* unimolecular decomposition of BH₃(CO)(g) to BH₂(CO)(g) and H(g): r2SCAN-D4//ωB97X-D3(BJ) (remark: not checked against measurements) BDE at 0 K 3.16 eV
* unimolecular decomposition of WHF₅(g) to WF₅(g) and H(g): B2GP-PLYP-D3(BJ)//ωB97X-D3(BJ) (remark: not checked against measurements) BDE at 0 K 1.95 eV